Simulation summary

RPA@r2SCAN gives HIRb2 (space group P4/mmm) (remark: doubtful: the cell and its end members may not have kept one structure) an alloy formation enthalpy from the Fm-3m parent compounds RbI and RbH of 116.6 meV per atom.